Computed values

- iron gallium germanide (Fe6GaGe) (Fm-3m): r2SCAN mass density 8.16 g cm⁻³, formation energy with respect to competing phases -2 meV/atom, cohesive energy 4.44 eV atom⁻¹, electronic density of states at the Fermi level N(E_F) 0.43 per eV per atom
- MnFe3B8 (Pm): r2SCAN incompressibility 322 GPa